| crystal | space group | case | functional | computed Eg [eV] |
|---|---|---|---|---|
| ordered Ba₀.₂₅Ca₀.₇₅Se | P4/mmm | at 6 GPa | HSE | 2.57 |
| Ag₂CuSiTe₄ | I4̄2m | - | r²SCAN | 0.00 |
| CaNiCuSi | P6̄m2 | - | HSE | 0.00 |
| scheelite-type BaWO4 | I41/a | +1.2% shear strain between [110] and [001] | HSE | 6.42 |